DFT-HSE06 predicts that SrMg3SiN4 in I41/a has a theoretical min. direct gap of 4.11 eV and a theoretical fundamental gap including spin–orbit effects of 3.76 eV. In the lab, it shows an optical gap of 3.9 eV (tetragonal, UCr4C4-type).

DFT-r2SCAN gives LuTiTaO6 in P21/c a bulk modulus B_0 of 167 GPa.

DFT-r2SCAN predicts that tetragonal SrAu₂Zn₄ in P4₂/mnm has an E_form of -0.43 eV per atom.

DFT-PBEsol predicts that hexagonal Pr₂Ir₃Al in P6₃/mmc (remark: 4f moments left out) has a net magnetization of 0.00 μB per atom.

DFT-r2SCAN predicts that orthorhombic NaAlP₂S₆ in Fdd2 has an energy separation to the next conduction band at the CBM of 0.91 eV, a minimum splitting between the top two valence bands near the VBM of 0.00 eV, a hole effective mass in the lightest direction of 2.31 m0, a m_h* along the heaviest direction of 6.11 m0, a splitting between the spin-up and spin-down valence band maxima of 0.00 eV and a VB1–VB2 splitting at the VBM of 0.21 eV.

the study of a defect (r2SCAN+rVV10, against HSE06's band edges) gives Mo substituting for Sb in rhombohedral Sb₂Se₂S in R3̄m a formation energy of the defect with the Fermi level at mid-gap, under growth conditions that favour it of 1.39 eV.

DFT-r2SCAN gives the (013) surface of Y2Cu2Zn in Immm a surface formation energy of 1.17 J/m².

DFT-r2SCAN gives monoclinic Ca₂Nd₂FeNb₃O₁₄ in P2/c an average volume per atom of 12.9 A^3/atom.

DFT-r2SCAN predicts that rhombohedral Ti₁₂Ga₈PN₃ in R32 (spin-paired calculation) has a D_calc of 5.95 g/cm3, a crystal binding energy relative to isolated atoms of 4.97 eV per atom and a N(E_F) of 0.656 per eV per atom.

DFT-r2SCAN gives Rh3BSb in P63/mmc a net magnetization of 0.00 μB per atom.

DFT-HSE06 gives Mg2Ge3O8 in P4332 a theoretical band-gap energy of 5.32 eV.

DFT-r2SCAN gives tetragonal FeCo₃Al₂ in P4/mmm a maximum local magnetic moment of 3.03 μB, a μ_0M of 0.89 T, an absolute value of the spin polarization at E_F of 40 % and an energy gain of the FM state over the most stable alternative spin configuration of 21 meV per magnetic atom.